Computed values

Within rSCAN, WCo2Pt [P4/mmm] (remark: doubtful: the average over energy may be far from the value at the Fermi level itself, and can even change the other way) is found to have a DOS within ~0.2 eV of EF of 0.945 states/eV per atom.
Ga₂GeN [#194] (under an applied pressure of 3 GPa) was studied in DFT (r2SCAN), where its DOS within ~0.2 eV of EF equals 0.307 states/eV per atom.
SmInTeSe [#160] was studied in PBEsol+SOC, where its DOS within ~0.2 eV of EF equals 2.888 states/eV per atom, its largest atomic spin magnetic moment equals 5.314 Bohr magnetons and its maximum absolute m_orb over all atomic sites equals 2.074 Bohr magnetons.
InSb [#187] was studied in DFT (PBEsol), where its DOS within ~0.2 eV of EF equals 0.512 states/eV per atom and its average band velocity magnitude at EF equals 11.26 10⁵ m/s.
Sr2RuCuZn6 [C2/m] (+3% biaxial strain in the (001) plane) was studied in DFT (r2SCAN), where its DOS within ~0.2 eV of EF equals 0.381 states/eV per atom, its ΔE vs. the undeformed cell equals 7.508 meV atom⁻¹ and its avg. in-plane stress (+ = tension) equals 1.782 GPa.
Mg₂Al [#11] was studied in LDA (VWN), where its DOS within ~0.2 eV of EF equals 0.448 states/eV per atom.
Within OFR2, Zr₂CoNiSi₂ [#12] (under uniaxial strain of -1.5% in the [100] direction) is found to have a DOS within ~0.2 eV of EF of 0.565 states/eV per atom.
Within DFT (PBEsol), Cu₂CoAl₃ [#123] is found to have a DOS within ~0.2 eV of EF of 0.360 states/eV per atom, an electron spin polarization in an energy window around EF of -15.50 % and a largest atomic spin magnetic moment of 0.417 Bohr magnetons.
Within LAK, Ti₂NbSb [#40] is found to have a DOS within ~0.2 eV of EF of 1.259 states/eV per atom.
Within DFT (PBEsol), Ba₂HfNbO₆ [#225] ((111)-plane biaxial strain: +3%, cell clamped out of plane) is found to have a DOS within ~0.2 eV of EF of 0.243 states/eV per atom, a ΔE vs. the undeformed cell of 29.09 meV atom⁻¹ and an avg. in-plane stress (+ = tension) of 10.80 GPa.
Within MS-PBEl, CdGaBiTe [R3m] is found to have a DOS within ~0.2 eV of EF of 0.045 states/eV per atom.
Ni₃AgSn₂Sb [#8] (under an applied pressure of 8 GPa) was studied in DFT (r2SCAN), where its DOS within ~0.2 eV of EF equals 0.391 states/eV per atom.
Ti₃AuIn₂ [#123] was studied in hybrid DFT (HSE06), where its DOS within ~0.2 eV of EF equals 0.542 states/eV per atom.
VSe [#194] ((0001)-plane biaxial strain: +2%, cell clamped out of plane) was studied in DFT (PBEsol) (remark: not the ground state), where its DOS within ~0.2 eV of EF equals 0.845 states/eV per atom, its average band velocity magnitude at EF equals 2.235 10⁵ m/s, its electron spin polarization in an energy window around EF equals 53.30 %, its largest atomic spin magnetic moment equals 1.951 Bohr magnetons, its ΔE vs. the undeformed cell equals 6.575 meV atom⁻¹ and its avg. in-plane stress (+ = tension) equals 3.433 GPa.
Within r2SCAN+rVV10, 6R-TaS2 [R3m] (-4.5% biaxial strain in the (0001) plane) is found to have a DOS within ~0.2 eV of EF of 0.517 states/eV per atom.
ScCr2Ge2 [I4/mmm] was studied in DFT (LDA), where its DOS within ~0.2 eV of EF equals 0.516 states/eV per atom and its largest atomic spin magnetic moment equals 2.774 Bohr magnetons.